First-principles data

r²SCAN run on Mg2Pd5Sn [Pbam, No. 55], (031) surface finished: surface energy σ = 1.41 J/m^2
r²SCAN run on 6H-BaRuO3, (10-11) surface finished: surface energy σ = 1.02 J/m^2
r²SCAN run on TiFe5 [Cmmm, No. 65], (041) surface finished: surface energy σ = 2.53 J/m^2
r²SCAN run on LiIn3As2S2 [P-4m2, No. 115], (113) surface finished: surface energy σ = 0.64 J/m^2
r²SCAN run on CaB4 [P4/mbm, No. 127], (221) surface finished: surface energy σ = 1.93 J/m^2
r²SCAN run on Ca2Ni16Ga [R3m, No. 160], (01-12) surface finished: surface energy σ = 1.89 J/m^2
r²SCAN run on Ni2PtGa [P4/mmm, No. 123], (221) surface finished: surface energy σ = 1.81 J/m^2
r²SCAN run on Zn2Sn2Sb3P [C2], (001) surface (remark: may be polar) finished: surface energy σ = 0.57 J/m^2
r²SCAN run on ordered TiGe1.5Si0.5 [C2221, No. 20], (001) surface finished: surface energy σ = 1.74 J/m^2
r²SCAN run on rock salt KI, (210) surface finished: surface energy σ = 0.17 J/m^2; vs observed: KI (Fm-3m): surface energy = 0.139 J/m² ((001) face, extrapolated to 0 K, cleavage or contact angle)
r²SCAN run on TbNi2Al [P63/mmc, No. 194], (10-12) surface, spin polarization neglected finished: surface energy σ = 1.63 J/m^2
r²SCAN run on Co3Pt [Pm-3m, No. 221], (221) surface finished: surface energy σ = 2.27 J/m^2